Calculated properties

| Crystal | Symmetry | Functional | Result |
|---|---|---|---|
| perovskite-type Sc<sub>3</sub>InB | - | r²SCAN | mean Bader basin volume (Sc) 12.6 Å³; mean Bader basin volume (In) 42.6 Å³; mean Bader basin volume (B) 22.2 Å³ |
| inverse spinel magnesium orthotitanate | Imma, #74 | r²SCAN | field gradient Vzz (Ti) -5.88 ×10²¹ V/m²; field gradient's asymmetry (Ti) 0.36; quadrupole coupling size (Ti) 35.1 MHz; highest NQR line (Ti) 7.43 MHz |
| Ca<sub>2</sub>Cu<sub>3</sub>ZnP<sub>4</sub> | P-4m2, #115 | r²SCAN | quadrupole coupling size (Zn) 1.74 MHz; highest NQR line (Zn) 0.523 MHz |
| Sc<sub>6</sub>PdIn<sub>2</sub> | P-62m, #189 | r²SCAN | resistivity times mean free path along worst axis 62.7 ×10⁻¹⁶ Ω m²; spin polarisation of current 7 % |
| MgTi<sub>3</sub>Pt<sub>4</sub> | Pmma, #51 | r²SCAN | net magnetic moment 0.00 μB per atom |
| Pd<sub>2</sub>CuAl | Fm-3m, #225 | r²SCAN | electrons per atom (filled shells, Pd 4d) 9.4; band centre from the Fermi level (filled shells, Pd 4d) -3.67 eV; electrons per atom (filled shells, Cu 3d) 9.8; band centre from the Fermi level (filled shells, Cu 3d) -2.63 eV; electrons per atom (filled shells, Al 3p) 2.2; band centre from the Fermi level (filled shells, Al 3p) -4.03 eV |
| ordered YIr<sub>2</sub>Ge<sub>0.5</sub>Si<sub>1.5</sub> | P-4m2, #115 | r²SCAN | states at the Fermi level 0.42 per eV per atom |
| LiMnH<sub>3</sub> | Pmmn, #59 | r²SCAN | colour CIELAB (L*) 63; colour CIELAB (a*) 0.00; colour CIELAB (b*) 6; colour CIELAB (C*) 6 |
| YPd<sub>15</sub>Sb<sub>4</sub> | P4/mmm, #123 | r²SCAN | states at the Fermi level per eV per atom of its element (Y 4d) 0.20; states at the Fermi level per eV per atom of its element (Pd 4d) 0.37; states at the Fermi level per eV per atom of its element (Sb 5s) 0.040; states at the Fermi level per eV per atom of its element (Sb 5p) 0.75 |
| NiNSe | P2<sub>1</sub>/c, #14 | r2SCAN+rVV10 | quadrupole coupling size (N) 5.64 MHz; highest NQR line (N) 4.23 MHz; field gradient Vzz (Se) -4.26 ×10²¹ V/m²; field gradient's asymmetry (Se) 0.03 |
| ordered W<sub>0.75</sub>Mo<sub>0.25</sub>Te<sub>0.5</sub>Se<sub>1.5</sub> | P-6m2, #187 | r2SCAN+rVV10 | mean electron effective mass 0.60 electron masses |
| AcHg<sub>2</sub>F<sub>8</sub> | I422, #97 | r²SCAN | nearest neighbours (Hg–F) 2.14 Å; nearest neighbours (Ac–F) 2.51 Å |